At the vdW-DF3-opt2 level, GaAl5 (P-3m1, #164) shows a volume of 17 Å³/atom. At the r²SCAN+D3(BJ) level, selenium(IV) fluoride (P21, #4) (remark: doubtful: it relaxed to a cell whose proportions differ from the given one's by over 8%) shows a volume of 16 Å³/atom.